Calculated properties

Compound & Symmetry & System & Method & Result \\
\hline
CNb₂Se₂ & - & P substituting for C in a sheet, 1 in 9 & SG4 & electronic density of states near the Fermi level (within about 0.4 eV) 0.237 states/eV per atom \\
La₂Sb & I4/mmm, #139 & (100) slab, 9.1 Å film & DFT (r2SCAN) & γ_surf 0.8 J/m2 \\